Compound, Case, Functional, Remark, Result
reaction cyclo[CH(O)CHCHCHCH]* → (Cp)* + O* on Rh(111) precovered with 9.9 O per nm², lateral cell area: 1.01 nm², RPBE//rev-vdW-DF2, "not checked against measurements; the layer rearranges into a higher form than its reference, and a lower one may exist; the search may have missed a lower arrangement of the layer", reaction energy (each species adsorbed separately) -0.08 eV
step Ir(CH2CHCH2)* + O* ⟶ CH2CH(CH2)O* + Ir* on the Ir(111) slab, -, rev-vdW-DF2, this method puts whole depositions too far uphill, reaction energy (each species adsorbed separately) 0.95 eV
"hydrogenated amorphous silicon carbonitride (a-SiCN:H, 39 at.% H, Si36N22C28H54 cell)", "reaction Si-CH3 + HBr → Si-Br + CH4 of one molecule with one Si-CH3 bond, one site picked for a low-lying product, d(Si–C) = 1.87 Å, attacked Si bound to 2 N + 2 C, leaving C to 3 H + 1 Si, ∠Si–C–X = 110°, 111°, 113°", r2SCAN+rVV10, this method missed its lab check on reaction energies; the glass is a bond-switching model, "reaction energy (from the free gas and the empty glass, with the by-product removed to the gas, negative if favourable) -1.37 eV"
splitting of surface-bound SiHCl3 into adsorbed SiCl3 and one hydrogen adatom on the silicon-terminated (112) face of tetragonal MoSi2 precovered with 16.9 fluorine atoms per square nanometer, lateral cell area: 1.24 nm², RPBE//rev-vdW-DF2, "not checked against measurements; the surface itself rearranges; the layer rearranges into a higher form than its reference, and a lower one may exist; may include a further rebuilding of the surface", reaction energy (each species adsorbed separately) 1.76 eV
"Mo (110), bare", "reaction Ru(chd)(CO)3 → Ru(chd)(CO)2* + CO* (Ru(chd)(CO)3 = tricarbonyl(1,3-cyclohexadiene)ruthenium), slab cell with a surface area of 1.12 nm²", rev-vdW-DF2//r2SCAN+rVV10, not checked against measurements, reaction energy (from the separated reactants to the adsorbed products) -5.16 eV
surface reaction CH3C(CH)CHC(CH3)CH2O(ads) + O(ads) → CH3C(C)CHC(CH3)CH2O(ads) + OH(ads) on Ru(10-11), -, optB88-vdW//rev-vdW-DF2, not checked against measurements, reaction energy (each species adsorbed separately) 0.11 eV
otherwise hydrogen-covered germanium (111) surface, "reaction Cl* + H* → HCl(g) (recombinative desorption) at two neighbouring top atoms (Ge-Cl and Ge-H), lateral cell area of 1.25 nm²", HSE06-D3(BJ)//r2SCAN+rVV10, not checked against measurements, reaction energy (to the separated products) 2.42 eV
OSG (SiCOH) with two methyl groups per three Si atoms (modeled as Si27C18O45H54), "reaction Si-CH3 + H2 → Si-H + CH4 of one molecule with one Si-CH3 bond, averaged over 3 representative bonds", PBE0-D3(BJ) on r2SCAN+rVV10 geometries, the same calculation in r2SCAN+rVV10 missed its lab check on reaction energies; the glass is a bond-switching model, "reaction energy (from the free gas and the empty glass, with the by-product removed to the gas, negative if favourable) -0.06 eV"
the reaction CH2C(O)N* → CH2* + NCO* on Cu(111), -, rev-vdW-DF2, not checked against measurements, reaction energy (each species adsorbed separately) -0.20 eV
SiH2Cl2* dissociation to SiHCl2* + H* on Si-terminated PtSi(011) (cell axes ordered b < a < c), -, rev-vdW-DF2, not checked against measurements, reaction energy (each species adsorbed separately) -1.32 eV
amorphous SiO2 surface with an OH density of 4.1 nm⁻², "reaction O-[C3H9Si]* + MoOF4 → O-MoOF3* + [C3H9Si]F at a full inhibitor layer of (dimethylamino)trimethylsilane (bound by SiMe3(NMe2) + H* → SiC3H9* + C2H7N; 2.8 per nm²), slab cell with a surface area of 1.45 nm²", ωB97M-V//r2SCAN+rVV10, not checked against measurements; one patch of a glass that a learned potential made; the slab has a lower form, reaction energy (from the separated reactants to the adsorbed products) -0.90 eV
the reaction BN(C(CH3)(NCH(CH3)2))(CH(CH3)2)* → iPr-amd* + B* on Co(0001), "iPr-amd: N,N'-diisopropylacetamidinate", RPBE//rev-vdW-DF2, not checked against measurements, reaction energy (each species adsorbed separately) 1.76 eV
the reaction Mo(NH3)Br4* → MoBr4* + NH3* on Mo/N-terminated β-Mo2N(001), -, r2SCAN+rVV10//rev-vdW-DF2, this method puts whole depositions too far uphill; may include the slab's own magnetism; the program warned about an electronic state, reaction energy (each species adsorbed separately) -0.46 eV
reaction Ti(NH3)(Cp)* → Ti(NH3)* + (Cp)* on N/Ti-terminated TiN(100), -, optB88-vdW//rev-vdW-DF2, this method puts whole depositions too far uphill, reaction energy (each species adsorbed separately) 1.62 eV
reaction SiOC(CH3)(CHC(CH3)(O))* → acac* + Si* on Ni/Si-terminated NiSi(111), acac: acetylacetonate, r2SCAN+rVV10//rev-vdW-DF2, not checked against measurements; the surface itself rearranges, reaction energy (each species adsorbed separately) -0.75 eV
surface reaction SiN(ads) → N(ads) + Si(ads) on Al/Ni-terminated NiAl(110), -, optB88-vdW//rev-vdW-DF2, not checked against measurements, reaction energy (each species adsorbed separately) 0.42 eV